Computed values

Compound & Space group & System & Method & Remark & Result & experiment \\
\hline
MgZnO2 & P3m1 & +3.6% uniaxial strain along [0001] & HSE06@PBE & - & calculated energy gap 3.34 eV & Mg0.5Zn0.5O (alloy): band gap = 4.5 eV (film, metastable solid solution) \\
TiTaSiGe & Pmmm, orthorhombic & - & r2SCAN+rVV10 & doubtful: it includes the strain energy of another functional's geometry & E_f -0.34 eV atom⁻¹ & - \\
Ru2RhNi & Pmmm, orthorhombic & - & PBEsol & - & electronic density of states near the Fermi level (within about 0.2 eV) 1.353 states/eV per atom; average band velocity magnitude at EF 3.270 10⁵ m/s & - \\
niccolite (nickel monoarsenide) & - & - & revPBE & - & electronic density of states near the Fermi level (within about 0.2 eV) 0.621 states/eV per atom; average band velocity magnitude at EF 5.155 10⁵ m/s & - \\
tetragonal lead(II) titanate & - & +1.6% [001] uniaxial strain & PBE & - & elastic strain energy 0.132 meV atom⁻¹; uniaxial stress (+ tensile, − compressive) 0.471 GPa & - \\
Sn2SiGeO8 & Immm & +1% biaxial strain in the (001) plane & r2SCAN & - & effective mass of electrons 0.22 m_0 & - \\
In2GaSb3 & Imm2, orthorhombic & -4.5% [010] uniaxial strain & r2SCAN & - & a 4.544 Å; unit-cell parameter b 12.99 Å; c-axis length 6.559 Å; mass density 5.702 g/cm^3; nearest-neighbor distance averaged over all atoms 2.697 Å; shortest In nearest-neighbour distance 2.802 Å & - \\
Al2B3N4As & Cm, monoclinic & P = 4.5 GPa & rev-vdW-DF2 & - & electronic density of states near the Fermi level (within about 0.2 eV) 0.028 states/eV per atom & - \\
MoCr2Si6 & C222, orthorhombic & (010) biaxial strain, ε = -0.5% & PBEsol & - & longest center-to-vertex distance in the Cr coordination polyhedron 2.588 Å; out-of-plane strain ε⊥ for the (010) orientation 0.239 % & - \\
Zr3SnS8 & - & sheet & SevenNet-l3i5 (machine-learned potential) & - & mean 2D Young's modulus 54.08 N/m & - \\
Sn4AsF4Cl & Cm, monoclinic & P = 1.5 GPa & rev-vdW-DF2 & - & a 9.222 Å; unit-cell parameter b 7.502 Å; c-axis length 5.747 Å; mass density 5.531 g/cm^3; nearest-neighbor distance averaged over all atoms 2.336 Å; shortest As nearest-neighbour distance 2.703 Å & - \\
γ-ZrH & P42/mmc & - & PBEsol & - & lowest zone-center optical phonon frequency (negative if imaginary) 143.8 1/cm & - \\
HfZrO3Te & - & two-dimensional crystal, +2% uniaxial strain along the shortest lattice vector, other dimensions fixed & PBE & doubtful & VBM depth below vacuum 5.05 eV & - \\
GeTeSe4 & Cmmm, orthorhombic & P = 6 GPa & PBEsol & - & mass density 5.959 g/cm^3; nearest-neighbor distance averaged over all atoms 2.542 Å; relative change in volume ΔV/V0 -8.960 % & - \\
HfPtSi & F-43m, cubic & - & SevenNet-l3i5 (machine-learned potential) & - & G_VRH 34.38 GPa; modulus of elasticity (Hill average) 95.74 GPa; second-order elastic constant C11 187.0 GPa; second-order elastic constant C12 128.6 GPa; second-order elastic constant C44 38.34 GPa & - \\
In2GaAs3 & Imm2, orthorhombic & - & PBEsol & - & lowest zone-center optical phonon frequency (negative if imaginary) 52.55 1/cm & - \\